DFT results

## AlCu (P-6m2), (11-20) surface, 6.9 Å film
DFT (LDA) results
remark: doubtful: it includes the strain energy of another functional's geometry
specific surface energy: 1.30 J/m^2

## ScGaN2 (Pmmn), (0 1 0) facet, d_slab = 4.5 Å
DFT (LDA) results
E_vac − E_CBM: 2.75 eV

## hexagonal NbSi2, vanadium-for-niobium substitution, 11.1% V-doped
DFT-PBEsol results
unit-cell parameter a: 4.741 Å
lattice constant c: 6.551 Å
average distance from the dopant site to its 10 nearest neighbors: 2.640 Å
relative change in mean atomic volume: -1.367 %

## WSe2, neutral antisite tungsten on the selenium sublattice in a sheet, 36-site supercell
DFT-PBE results
total spin moment per cell: 2 μ_B
largest local magnetic moment (spin contribution): 0.911 μ_B

## Ta2GaAl (Pmmm), (1 1 0) facet, d_slab = 4.6 Å
DFT-PBEsol results
specific surface energy: 1.86 J/m^2

## AgAuCd2Sb2 (R3m), (11-20) surface, 7.1 Å film
DFT-PBE results
specific surface energy: 0.47 J/m^2

## OsCoSb4 (P2/m)
DFT (LDA) results
G_Hill: 87.55 GPa
Young's modulus E in the Hill approximation: 215.5 GPa

## hexagonal ZnIn2S4 (P63mc), copper-for-zinc substitution, substituted fraction x = 1/6
r2SCAN+D3(BJ) results
unit-cell parameter a: 3.859 Å
lattice constant c: 24.52 Å
average distance from the dopant site to its 4 nearest neighbors: 2.314 Å
relative change in mean atomic volume: -0.455 %

## CoAl (P213), neutral antisite aluminum on the cobalt sublattice, 32-site supercell
DFT-r2SCAN results
remark: doubtful
total spin moment per cell: 10.64 μ_B

## AlSb (I-4m2), neutral missing aluminum atom, (001)-oriented, in-plane biaxial strain of +1.6%, supercell size 54 atoms
DFT-PBEsol results
remark: doubtful: the moment doesn't fit the electron count, so bands are partly filled on this k-mesh
total spin moment per cell: 0.741 μ_B
largest local magnetic moment (spin contribution): 0.045 μ_B

## WMoSe4 (Cm), two-dimensional (2D) nanosheet, 2-layer
PBE+D3(BJ) results
remark: doubtful
valence band maximum below the vacuum level: 5.01 eV

## rhombohedral In2O3, (0001) facet, d_slab = 4.8 Å
r2SCAN+D4 results
specific surface energy: 1.53 J/m^2

## rock-salt ScN, (0 0 1) facet, d_slab = 20.3 Å
DFT-PBE results
mean nearest-neighbour (NN) spacing: 2.226 Å
z_max − z_min of the slab's atomic positions: 17.94 Å
min. internuclear distance: 2.180 Å

## W2S3Se (R3m), neutral missing tungsten atom (next to 3 S and 3 Se), 24-atom cell, μi = μi(pure element)
r2SCAN+D3(BJ) results
E_f: 5.58 eV

## Y2Ga2AlInN6 (P1)
DFT-PBE results
atomic volume: 14.1 Å3/atom

## WSSe (Cm), two-dimensional (2D) nanosheet, 1 layer thick
r2SCAN+rVV10 results
electron band mass: 0.31 m_0